Computed values

According to HSE06 on r2SCAN geometries, an O atom (neighbours In at 2.09 Å (which has 3 O), In at 2.20 Å (5 O), In at 2.27 Å (6 O), In at 2.31 Å (6 O); 3.32 Å from the defect) at an O vacancy (charge +1; the missing O was bonded to 3 In; nearest metals In at 1.7 Å, In at 2.1 Å, In at 2.7 Å, In at 3.0 Å and In at 3.5 Å) in a-InGaZnO (In:Ga:Zn = 10:1:1) (remark: a learned potential made the glass; the structure isn't a minimum in HSE06; this form is never the stable one in HSE06) has a s contribution to the local spin moment in the PAW sphere of 0.004 electrons and a l = 1 projected spin population in the atom's PAW augmentation sphere of 0.058 electrons.
At the r²SCAN level, Va$_{Si}$ in orthorhombic TiSi$_{2}$ (space group Fddd) (a < b < c) (remark: not checked against measurements) shows a migration volume along b of 3.1 Å³, a harmonic transition state theory (hTST) attempt frequency for jumps along b of 2.4 THz and an unstable-mode frequency (magnitude) at the saddle point for diffusion along the b axis of 1.5 THz.
At the DD-r2SCAN level, the H$_{i}$–N$_{i}$ pair in m-HfO$_{2}$ (net spin moment: 1 μB for charge -1, 0 μB for charge -2, metastable defect configuration for charge -2) (remark: one charge is never the lowest (negative U); the same atoms are lower as another defect; such values missed their lab check) shows a 0 K emission peak width (FWHM) for capture of a CBM electron by the -1 charge state of 0.61 eV.
At the rev-vdW-DF2//r2SCAN+rVV10 level, the reaction OH(surface) + HCl(g) → Cl(surface) + H2O(g) on hydroxylated wz-ZnO(0001) with a bridging OH density of 5.6 nm⁻², after 0.9 nm⁻² of the OH were replaced by Cl (A = 1.08 nm² per surface cell) (remark: not checked against measurements; a rebuilt layer, which a real surface needn't reach; the polar slab has an unscreened field) shows a mean differential reaction energy over the range from zero to this coverage of -1.12 eV.
According to transition-state theory on r2SCAN+rVV10, the reaction [C4H11O2Si]* + Ru(tmm)(CO)3 → [C4H11O2Si]Ru(tmm)(CO)2* + CO (Ru(tmm)(CO)3 = tricarbonyl(trimethylenemethane)ruthenium) at a full inhibitor layer of butyltrihydroxysilane (bound by Si(nBu)(OH)3 + H* → SiC4H11O2* + H2O; 2.8 per nm²) on a-SiO$_{2}$ with a surface OH coverage of 4.1 per nm² (1.45 nm² supercell, gas pressure 10 Pa) (remark: not checked against measurements; one patch of a glass that a learned potential made; the separated products may be too high; the slab has a lower form; with estimated vibrations) has an E$_{a}$ for desorption of the gaseous product (Arrhenius, 250 °C) of 0.26 eV, a log10(ν$_{des}$ / s⁻¹) of the gaseous product at 250 °C of 15.1 and a log10 of the rate coefficient for desorption of the gaseous product in s⁻¹ at 250 °C of 12.6.
At the r2SCAN+rVV10 level, initially bare Rh(111), after adsorbing 5.4 H per nm² (0.75 nm² cell) (remark: its electronic state is in doubt; r2SCAN+rVV10's magnetism here may be an artefact) shows an average Bader charge of added H at an fcc hollow site, bonded to 3 Rh of -0.18 e and a mean length of the bonds from added H in a face-centred cubic (fcc) hollow to its 3 Rh neighbours of 1.844 Å.
At the ωB97M-V without VV10//ωB97X-D3(BJ) level, gaseous SiMe3(dmp) (name: (3-dimethylaminopropyl)trimethylsilane) (remark: not checked against measurements) shows an isotropic static electronic polarizability of 20.5 Å³.
At the GGA-PBEsol level, polar orthorhombic (Pca21) ZrO2 ((001) film at 0% biaxial strain, uniform polarization reversal with the polar and spacer layers swapping roles) (remark: the same calculation in r2SCAN+rVV10 missed its lab check; real films switch at far lower fields) shows an intrinsic switching field from the maximum slope of the energy path, forward of 10.8 MV/cm and an E$_{c}$,int from the path's maximum slope, backward direction of 11.0 MV/cm.